Computed values

monoclinic Sc2TlInSe4 (space group P2/m, monoclinic) was studied in revTPSS (remark: doubtful: it includes the strain energy of another functional's geometry), where its formation energy equals -1.27 eV/atom. trigonal InSbSSe2 (space group P3m1, trigonal) was studied in r2SCAN+rVV10, where its formation energy equals -0.51 eV/atom. orthorhombic TaCo (space group Immm, orthorhombic) was studied in PBEsol, where its formation energy equals -0.20 eV/atom. rhombohedral Ge2AlTaO6 (space group R-3, rhombohedral) (R-3 ordered phase, 100% dissimilar pairs) was studied in rev-vdW-DF2, where its formation energy equals -2.36 eV/atom. Within PBEsol, monoclinic Ti4MoSe8 (space group C2/m, monoclinic) is found to have a formation energy of -1.04 eV/atom. rhombohedral Sn4HgSe2Te3 (space group R3m, rhombohedral) was studied in PET-OMAD-S (machine-learned potential), where its formation energy equals -0.30 eV/atom. Within HSE06, tetragonal MnCoPd2Ge8 (space group I4mm, tetragonal) (remark: not the ground state; doubtful: it includes the strain energy of another functional's geometry) is found to have a formation energy of 0.08 eV/atom. tetragonal Cs5AuO2Se (space group P4/mmm, tetragonal) was studied in LAK, where its formation energy equals -1.24 eV/atom. cubic MnRhTe (space group F-43m, cubic) was studied in PBEsol, where its formation energy equals -0.18 eV/atom. orthorhombic LuPdAl (space group Pnma, orthorhombic) was studied in PET-OMat-S (machine-learned potential), where its formation energy equals -0.90 eV/atom. monoclinic TaZrC2 (space group C2/m, monoclinic) was studied in PBEsol, where its formation energy equals -0.83 eV/atom. Within MACE-MPA-0+D3(BJ) (machine-learned potential), CaY2ZrO6 (space group R3) is found to have a formation energy of -3.61 eV/atom. rhombohedral Bi3In3ZrTe8 (space group R-3m, rhombohedral) was studied in PET-OMAD-S (machine-learned potential), where its formation energy equals -0.34 eV/atom. tetragonal C5H12Te4 (space group I-4, tetragonal) was studied in SCAN (remark: doubtful: it includes the strain energy of another functional's geometry), where its formation energy equals 0.07 eV/atom. Within HSE06, trigonal Sn3Si5C6Ge2 (space group P3m1, trigonal) (remark: doubtful: it includes the strain energy of another functional's geometry) is found to have a formation energy of 0.39 eV/atom. rhombohedral PtAu2AgIn2 (space group R3m, rhombohedral) was studied in r2SCAN+rVV10 (remark: doubtful: it includes the strain energy of another functional's geometry), where its formation energy equals -0.10 eV/atom. Within RPA@r2SCAN, trigonal GaB2NSb2 (space group P3m1, trigonal) is found to have a formation energy of 0.12 eV/atom. Within r2SCAN+rVV10, trigonal Zr4S4Se3Te (space group P3m1, trigonal) (remark: doubtful: it includes the strain energy of another functional's geometry) is found to have a formation energy of -1.64 eV/atom. Sc3InO6 (space group R3) was studied in PBEsol, where its formation energy equals -3.12 eV/atom. TiGe2O6 (space group P-31m) was studied in RPA@r2SCAN, where its formation energy equals -2.25 eV/atom. orthorhombic Ag7In (space group Fmmm, orthorhombic) was studied in r2SCAN, where its formation energy equals -0.03 eV/atom. tetragonal ZnSc2GeN4 (space group I-42m, tetragonal) was studied in PBEsol, where its formation energy equals -0.97 eV/atom. Within PBEsol, Sc4CdCu2Zn (space group R-3m) is found to have a formation energy of -0.27 eV/atom. tetragonal BaLaTi2N5 (space group P4/mmm, tetragonal) was studied in SCAN (remark: doubtful: it includes the strain energy of another functional's geometry), where its formation energy equals -1.35 eV/atom. Within vdW-DF, W4NiGaS8 (space group F-43m) (remark: doubtful: it includes the strain energy of another functional's geometry) is found to have a formation energy of -0.64 eV/atom. orthorhombic Nb2Fe7 (space group Fmmm, orthorhombic) was studied in r2SCAN (remark: doubtful: it includes the strain energy of another functional's geometry), where its formation energy equals 0.03 eV/atom. La4NbSe2S (space group Fmmm) was studied in vdW-DF2 (remark: doubtful: it includes the strain energy of another functional's geometry), where its formation energy equals -1.24 eV/atom. Within SevenNet-0 (machine-learned potential), rhombohedral AgInSn (space group R3m, rhombohedral) (remark: doubtful: it relaxed to a cell whose proportions differ from the given one's by over 8%) is found to have a formation energy of 0.00 eV/atom. rhombohedral Mo3Ru4Zn (space group R-3m, rhombohedral) was studied in optB86b-vdW (remark: doubtful: it includes the strain energy of another functional's geometry), where its formation energy equals 0.13 eV/atom. Within LAK, tetragonal LaPt2Pb2 (space group P4/nmm, tetragonal) (remark: doubtful: it includes the strain energy of another functional's geometry) is found to have a formation energy of -0.54 eV/atom. Within HSE06, scheelite-type lanthanum arsenate is found to have a formation energy of -2.49 eV/atom. In experiments on LaAsO4 (P21/c), the formation enthalpy is -1556.9 kJ/mol (298 K). Within PET-OMat-S (machine-learned potential), W6Ni7 (space group R-3m) is found to have a formation energy of -0.01 eV/atom.